DFT results

Q: What does r²SCAN give for wurtzite GaN with 33.3% Sc on the cation sublattice ((0001)-oriented film at -1% epitaxial strain, biaxial, one Ga₃₂Sc₁₆N₄₈ special quasirandom structure, uniform switching through the hexagonal layered (h-BN-type) phase) (remark: the same calculation in r2SCAN+rVV10 missed its lab check; real films switch at far lower fields)?
A: The theoretical intrinsic coercivity from the steepest slope of the polarization-reversal path, forward is 29.3 MV/cm and the ideal coercive field from the steepest point of the switching energy profile, backward is 29.3 MV/cm.

Task: estimate the rev-vdW-DF2 result for an ordered monolayer of the phosphonic acid C8H19O3P (R-PO(OH)2 → RPO3H* + ½ H2, R = octyl) on bare Ir(111) surface (molecules packed at 5.24 per nm², 1 to a cell).
Answer: tail gauche bond count 0 per cell, average number of bonds anchoring the adsorbate to the surface 2 per molecule and mean bond length between adsorbate O and surface Ir 2.16 Å

Task: estimate the transition-state theory with Eckart tunneling on ωB97M-V//ωB97X-D3(BJ) result for the gas-phase metathesis of TaI₅ with SiH₃N(CH₃)₂ to form Ta(N(CH₃)₂)I4 and SiH₃I (remark: not checked against measurements).
Answer: log10 of the per-collision reaction probability at 100 °C in the high-pressure limit -12.1, log10 of the per-collision reaction probability at 200 °C in the high-pressure limit -11.1, log10 of the per-collision reaction probability at 300 °C in the high-pressure limit -10.4 and log10 of the per-collision reaction probability at 400 °C in the high-pressure limit -9.9

Q: What does r2SCAN+rVV10 give for layered hexagonal phase of AlN containing calcium at 8.33% and silicon at 8.33% of the cation sites, constrained to stay flat (wz (0001) in-plane lattice, ε_∥ = +2%, 1 SQS, Al₄₀Ca₄Si₄N₄₈) (remark: not checked against measurements)?
A: The cell length a is 3.204 Å and the c-axis lattice constant is 4.359 Å.

Q: What does rev-vdW-DF2 give for CH₃C(C)CHC(C)CH₃* → CH₃C(C)CH* + CH₃CC* on CN-precovered Ru(0001) (2.0 CN/nm²) (slab area 1.02 × 10⁻¹⁴ cm² per cell) (remark: not checked against measurements)?
A: The ΔE of reaction with adsorbates at infinite separation is 0.52 eV.

Q: What does r2SCAN on r2SCAN+rVV10 geometries give for the reaction Si-O + H2O → Si-OH + H-O of one molecule with one Si-O bond in porous low-k organosilicate glass (SiCOH) with two methyl groups per three Si atoms (simulated as Si₂₇C₁₈O₄₅H₅₄) (for one representative 1.63 Å Si–O bond, attacked Si coordinated by 3 O and 1 C, leaving O by 2 Si, Si–O–Si angle 133°) (remark: the same calculation in r2SCAN+rVV10 missed its lab check on reaction energies; the glass is a bond-switching model)?
A: The energy of reaction from the separated gas molecule and glass, negative when energetically favored is 0.10 eV.

Task: estimate the r²SCAN result for an O atom (bonded to 2 In and 1 Ga; 3.69 Å from the defect) at interstitial H (charge +1; as a hydroxyl; nearest metals Zn at 2.4 Å, In at 2.6 Å, Ga at 2.6 Å, In at 2.7 Å and In at 2.8 Å) in amorphous multicomponent oxide with In, Ga and Zn cations in a mole ratio of 10:1:1 (remark: not checked against measurements; a learned potential made the glass; without the cell's charged background, about 0.2 eV higher per unit of positive charge; with the core hole its sign may differ).
Answer: O 1s BE shift (initial state only) vs. mean O BE of the defect-free film 0.07 eV and defect-induced initial-state shift in the O 1s binding energy of the same atom 0.43 eV

Q: What does r²SCAN give for a Ga atom (bonded to 5 O; 3.08 Å from the defect) at interstitial H (charge +1; as a hydroxyl; nearest metals Ga at 2.5 Å, In at 2.7 Å, In at 2.8 Å, Ga at 3.1 Å and In at 3.1 Å) in amorphous InGaZnO4 (remark: not checked against measurements; a learned potential made the glass; without the cell's charged background, about 0.2 eV higher per unit of positive charge; with the core hole its sign may differ)?
A: The Ga 1s BE shift (initial state only) vs. mean Ga BE of the defect-free film is 0.02 eV and the defect-induced initial-state shift in the Ga 1s binding energy of the same atom is -0.01 eV.